[r²SCAN] LaTa3O9 (space group P21/m), neutral La vacancy, La-rich: defect formation energy without geometry optimisation = 16.35 eV, total magnetic moment change ΔM = 1 Bohr magnetons
[r²SCAN] La3Ni4Ge4 (space group Immm), neutral Ni vacancy, site 4j at 0.5 0 0.1, Ni-rich: defect formation energy without geometry optimisation = 0.91 eV, total magnetic moment change ΔM = 0.0 Bohr magnetons
[r²SCAN] CaMg2As2 (space group P-3m1), neutral Mg vacancy, Mg-rich: defect formation energy without geometry optimisation = 3.81 eV, total magnetic moment change ΔM = 0.0 Bohr magnetons
[r2SCAN+rVV10] TiSe5 (space group Cmcm), neutral Ti vacancy, Ti-rich: defect formation energy without geometry optimisation = 6.55 eV, total magnetic moment change ΔM = 0.0 Bohr magnetons